IrPtSi in F-43m, (110) surface, 11.9 Å film | PBEsol | work function 5.2 eV
Mo$_4$Co$_4$GeSi$_3$ in C2, $\mathrm{As_{Si}}$ (site 1 of 2), sublattice concentration 1/9 | MS-B86bl | density of states within about 0.4 eV of the Fermi level 0.644 states/eV per atom
Sc$_2$Co$_3$Al in R$\bar{3}$m, $\mathrm{Cd_{Al}}$, sublattice concentration 1/4 | PBEsol (remark: doubtful: it relaxed to a cell whose proportions differ from the given one's by over 8%) | substitution energy 1.9 eV
VPt$_3$ in P6$_3$/mmc, (0001) face, 8.9 Å thick film | AM05 | net magnetic moment 0.2 μB/atom
cesium mercury tin telluride (Cs2HgSnTe4) in #121, (100)-oriented surface, 9.0 Å thick layer | r2SCAN | surface energy 0.2 J/m2
Mg$_3$Zn$_5$O$_8$ in Fmm2, $\mathrm{Cu_{Mg}}$ (site 2 of 2), sublattice concentration 1/6 | LDA+U | net spin moment of the cell 1 μB | largest spin moment on one atom 0.630 μB
Mo$_2$HfTaC$_2$N$_2$ in C2/m | optPBE-vdW (remark: doubtful: it includes the strain energy of another functional's geometry) | formation energy -0.6 eV/atom
W$_6$Fe$_7$ mu phase | r2SCAN | net magnetic moment 1.1 μB/atom
Ti2V3Si4 in P21/c, (010) surface, 12.8 Å film | r2SCAN | surface energy 2.6 J/m2
LaYAg$_2$ in P4/mmm | PBEsol | formation energy -0.3 eV/atom
Sc$_6$PdSi$_2$ in P31m, $\mathrm{As_{Si}}$, sublattice concentration 1/6 | HSE06 (remark: doubtful: the cells may differ in a second way, such as a distortion that only some of them made, so their differences needn't come from the stated change) | substitution energy -1.5 eV
Ba3Zn4Ga2 in C2/m, Ge substituting for Ga, 25% Ge | LDA+SOC | density of states within about 0.4 eV of the Fermi level 0.816 states/eV per atom
Ti3TaRu2 in P4/mmm, (110) surface, 4.3 Å film | PBEsol | calculated band gap 0.0 eV
Sc$_4$CSeS$_2$ in I4/mmm | HSE06 | bulk modulus 108 GPa
SrPd3Au2 in P6/mmm, neutral Sr interstitial, 36-atom cell | TASK | density of states within about 0.4 eV of the Fermi level 0.377 states/eV per atom
YZn12 in C2/m, Ga substituting for Zn (site 3 of 3), 1 in 24 | r²SCAN+SOC | density of states within about 0.4 eV of the Fermi level 0.199 states/eV per atom
La$_2$Pd$_2$Te in P4/mbm | PBEsol | lattice constant a 7.813 Å | lattice constant c 3.925 Å | density 8.569 g/cm³ | mean distance to the nearest neighbour 2.883 Å | shortest distance between two atoms 2.719 Å
YB2C in Pbam, (100) surface, 13.4 Å film | MS-B86bl | work function 2.8 eV
TiCuAl in P-6m2, (11-20) surface, 4.2 Å film | r2SCAN | work function 4.5 eV
MgCd$_2$SeTe$_2$ in Cm, neutral $\mathrm{Mg_{Cd}}$ (site 3 of 4), cell size N$_{atoms}$ = 36 | LDA | calculated widest gap near the Fermi level 0.965 eV | calculated gap between filled and empty levels 0.965 eV
Y$_2$BiTe in R$\bar{3}$m, (11$\bar{2}$0) face, 10.9 Å thick film | SG4 | work function 3.2 eV
AuCu2Zn in I4/mmm, In substituting for Au, 1 in 8 | r2SCAN | density of states within about 0.4 eV of the Fermi level 0.286 states/eV per atom
CsTlK$_2$S$_2$ in Pmn2$_1$ | SevenNet-l3i5 (machine-learned potential) (remark: doubtful: the cell and its end members may not have kept one structure) | energy of mixing from CsKS and TlKS in the Pnma structure -7.511 meV/atom
SnGe$_2$Si$_5$ in Pmm2 | r²SCAN+rVV10 | calculated widest gap near the Fermi level 0.443 eV | calculated gap between filled and empty levels 0.443 eV
Mg$_2$In$_7$ in P$\bar{3}$1m, (0001) face, 14.6 Å thick film | WC (remark: doubtful: the k-mesh, or the interpolation on it, may be too coarse) | work function 4.1 eV
CoPS in Pmn21, (010) surface, 13.1 Å film | r²SCAN+rVV10 | work function 5.2 eV
CaPtGa in P$\bar{6}$m2, neutral $\mathrm{Pt_{Ga}}$, cell size N$_{atoms}$ = 36 | r²SCAN-L | density of states within about 0.4 eV of the Fermi level 0.525 states/eV per atom
Sr$_2$NiH$_5$ in I4mm, (100) face, 7.8 Å thick film | optB88-vdW | work function 1.9 eV
Li2InAlSe4 in I-42m, Ge substituting for In, 1 in 4 | r2SCAN | substitution energy 1.9 eV
MgZr3Pt2PdAl2 in Amm2 | MACE-MPA-0 (machine-learned potential) | formation energy -0.9 eV/atom
FePd$_3$Cu in Cmcm, (100) face, 3.9 Å thick film | r2SCAN (remark: doubtful) | spin polarisation near the Fermi level -58.31 %
ZrTeSe4 in C2/m, sheet, 2 layers | rVV10 | cleavage energy 0.4 J/m2